Computed values

With PET-MAD-S 1.6 (machine-learned potential), we obtain for cubic indium nitride (-0.8% biaxial strain in the (001) plane) a lowest zone-center optical phonon frequency (negative if imaginary) of 458.8 1/cm.
Calculations on AlGa5P6 (Cm) with PBE (remark: doubtful) yield an electron effective mass m* of 0.35 m_e.
Calculations on TiVO4 (I-4m2) (+1.2% uniaxial strain along [001]) with PET-OMat-S (machine-learned potential) yield a mean atomic volume of 11.7 Å³/atom.
Calculations on a sheet of GeSb2Se4 (-2% uniaxial strain in its plane, at right angles to a shortest lattice vector) with RPBE yield a theoretical band gap Eg of 0.17 eV.
Calculations on Si2GeSn (R3m) (-1.5% uniaxial strain along [11-20]) with CHGNet 0.3.0 (machine-learned potential) (remark: doubtful: it relaxed to a cell whose proportions differ from the given one's by over 8%) yield a mean atomic volume of 24.5 Å³/atom.
With PBE, we obtain for Ti3Sn3N8 (P-6) a crystallographic density Dx of 4.655 g/cm^3, a mean distance to the closest neighbouring atom of 1.958 Å, a lattice constant a of 8.640 Å, a cell parameter along the c axis of 3.376 Å and a ⟨dNN⟩ (Ti site, 4-fold coordination) of 1.930 Å.
With PBE, we obtain for LaMnCo (Imma) (-1.5% biaxial strain in the (001) plane) a lattice constant a of 5.319 Å, a cell parameter along the b axis of 5.352 Å, a cell parameter along the c axis of 7.228 Å, a crystallographic density Dx of 8.160 g/cm^3, a mean distance to the closest neighbouring atom of 2.733 Å and a smallest first-neighbour distance of lanthanum of 2.974 Å.
With EAM (force field), we obtain for Fe2Co5 (I4/mmm) a c44 of 97.56 GPa, a νH of 0.357, a longitudinal sound velocity vl (polycrystalline) of 5.112 km/s, a transverse sound velocity vt of the polycrystalline aggregate of 2.409 km/s and a Debye temperature from elastic wave velocities of 359.8 K.